First-principles data

According to GFN1-xTB (tight binding), a freestanding sheet of NbSSe (-1.5% uniaxial strain in its plane, at right angles to a shortest lattice vector) has an average DOS within approximately ±0.2 eV of the Fermi level of 1.524 states/eV per atom, a strain energy per atom of 0.789 meV per atom and a uniaxial membrane stress (negative in compression) of -0.574 N/m.

At the DFT-PBE level, CoNi2Cu (P2/m) (-2.4% biaxial strain in the (010) plane) shows an average DOS within approximately ±0.2 eV of the Fermi level of 1.274 states/eV per atom, a mean Fermi velocity ⟨v_F⟩ of 2.372 10⁵ m/s, a spin polarization near E_F of -72.06 % and a largest local spin magnetic moment μ_spin of 1.600 μB.

At the DFT-PBE level, cubic AuNb3 (Pm-3n, #223) shows an average DOS within approximately ±0.2 eV of the Fermi level of 1.426 states/eV per atom.

According to DFT-PBE, monoclinic GaZnHgAs2 (P2/m, #10) has an average DOS within approximately ±0.2 eV of the Fermi level of 0.350 states/eV per atom.

At the optB88-vdW level, orthorhombic NbTiSi2 (Immm, #71) (-3.6% uniaxial strain along [010], other dimensions held) shows an average DOS within approximately ±0.2 eV of the Fermi level of 0.533 states/eV per atom and a mean Fermi velocity ⟨v_F⟩ of 5.180 10⁵ m/s.

At the DFT-PBEsol level, cubic NiCdAg3Se4 (P-43m, #215) shows an average DOS within approximately ±0.2 eV of the Fermi level of 0.742 states/eV per atom, a spin polarization near E_F of 1.87 % and a largest local spin magnetic moment μ_spin of 0.618 μB.

At the DFT-PBE level, tetragonal Au2BaPAs (I4mm, #107) shows an average DOS within approximately ±0.2 eV of the Fermi level of 0.230 states/eV per atom.

At the DFT-PBEsol level, RePdAs (P-62m) shows an average DOS within approximately ±0.2 eV of the Fermi level of 0.789 states/eV per atom.

At the AM05 level, rhombohedral NbZrCSi (R3m, #160) shows an average DOS within approximately ±0.2 eV of the Fermi level of 0.663 states/eV per atom and a mean Fermi velocity ⟨v_F⟩ of 3.649 10⁵ m/s.

At the LAK level, orthorhombic ordered Hf0.25Ti0.75Si (Pmmm, #47) (remark: doubtful: the k-mesh, or the interpolation on it, may be too coarse) shows an average DOS within approximately ±0.2 eV of the Fermi level of 0.496 states/eV per atom.

According to DFT-r2SCAN, hexagonal ordered Zr0.5Ti0.5Ge (P-6m2, #187) has an average DOS within approximately ±0.2 eV of the Fermi level of 0.217 states/eV per atom and a mean Fermi velocity ⟨v_F⟩ of 3.882 10⁵ m/s.

According to DFT (LDA), δ2-MoN (+1% biaxial strain in the (0001) plane) has an average DOS within approximately ±0.2 eV of the Fermi level of 0.467 states/eV per atom and a mean Fermi velocity ⟨v_F⟩ of 6.912 10⁵ m/s.

At the PW91 level, cubic Zn3As2 (Pn-3m, #224) (remark: doubtful) shows an average DOS within approximately ±0.2 eV of the Fermi level of 0.159 states/eV per atom.

At the DFT-PBEsol level, CsCl-type LiPd shows an average DOS within approximately ±0.2 eV of the Fermi level of 0.356 states/eV per atom and a mean Fermi velocity ⟨v_F⟩ of 7.344 10⁵ m/s.

According to PBE+SOC, orthorhombic SnPd (Pnma, #62) (+1% biaxial strain in the (010) plane) has an average DOS within approximately ±0.2 eV of the Fermi level of 0.243 states/eV per atom.

At the rev-vdW-DF2 level, hexagonal Ru3Mo (P-6m2, #187) (+1.5% uniaxial strain along [11-20]) shows an average DOS within approximately ±0.2 eV of the Fermi level of 0.962 states/eV per atom and a mean Fermi velocity ⟨v_F⟩ of 4.718 10⁵ m/s.

At the r2SCAN+rVV10 level, trigonal MoSnS4 (P3m1, #156) shows an average DOS within approximately ±0.2 eV of the Fermi level of 0.230 states/eV per atom.

According to SCAN, CuLi2Sb (Fm-3m) (on the lattice of NaLi2Sb) has an average DOS within approximately ±0.2 eV of the Fermi level of 0.374 states/eV per atom, a mean Fermi velocity ⟨v_F⟩ of 5.696 10⁵ m/s and a largest local spin magnetic moment μ_spin of 0.000 μB.

According to DFT-PBE, γ-AlTi (-1.2% biaxial strain in the (100) plane) has an average DOS within approximately ±0.2 eV of the Fermi level of 0.894 states/eV per atom, a mean Fermi velocity ⟨v_F⟩ of 3.729 10⁵ m/s, a strain energy per atom of 3.594 meV per atom and a half-trace of the in-plane stress tensor (compression negative) of -2.566 GPa.

At the MS2 level, orthorhombic GaBNSb (Pmn2_1, #31) shows an average DOS within approximately ±0.2 eV of the Fermi level of 0.080 states/eV per atom.

At the DFT-PBE level, tetragonal HgTi2O2 (P4mm, #99) shows an average DOS within approximately ±0.2 eV of the Fermi level of 0.825 states/eV per atom.

At the DFT (LDA) level, trigonal Ge2Ga2Se5 (P-3m1, #164) shows an average DOS within approximately ±0.2 eV of the Fermi level of 0.216 states/eV per atom.

According to DFT (LDA), monoclinic ordered PtNiGa1.5Al1.5 (Pm, #6) has an average DOS within approximately ±0.2 eV of the Fermi level of 0.227 states/eV per atom.

According to revPBE, hexagonal Ta6BSi2 (P-62m, #189) has an average DOS within approximately ±0.2 eV of the Fermi level of 1.002 states/eV per atom.